{"formula": "Ba2(HF)3(AsF6)(BF4)2F", "sg": "P63/mmc", "xc": "r2SCAN", "formation energy from the elements [eV/atom]": -2.9}
{"formula": "diindium pentatelluride", "sg": "C2/m", "experiment": "In2Te5 (phase not stated): formation enthalpy = -0.2838 eV/atom", "xc": "r²SCAN+rVV10", "formation energy from the elements [eV/atom]": -0.3}
{"formula": "AlCuHg2Te4", "sg": "Pmn21", "xc": "r²SCAN+rVV10", "formation energy from the elements [eV/atom]": -0.3}
{"formula": "Ba2O9SrTi3", "sg": "Cmm2", "xc": "r2SCAN", "formation energy from the elements [eV/atom]": -3.4}
{"formula": "MnO4Sc2", "sg": "Fd-3m", "xc": "r²SCAN+U", "formation energy from the elements [eV/atom]": -3.4}
{"formula": "AuV8", "sg": "I4/mmm", "xc": "r2SCAN", "formation energy from the elements [eV/atom]": -0.1}
{"formula": "MnInAlTe4", "sg": "I-4", "xc": "r²SCAN+rVV10", "formation energy from the elements [eV/atom]": -0.5}
{"formula": "Zr9VO20", "sg": "P1", "xc": "r²SCAN+U", "formation energy from the elements [eV/atom]": -3.7}
{"formula": "purpurite (manganese(III) phosphate)", "xc": "r²SCAN+U", "formation energy from the elements [eV/atom]": -2.3}
{"formula": "γ-silver sulfide iodide", "xc": "r2SCAN", "formation energy from the elements [eV/atom]": -0.2}
{"formula": "BiLa3O14Sn4", "sg": "R-3m", "xc": "r2SCAN", "formation energy from the elements [eV/atom]": -2.5}
{"formula": "In7Te10", "sg": "R32", "xc": "r²SCAN+rVV10", "formation energy from the elements [eV/atom]": -0.4}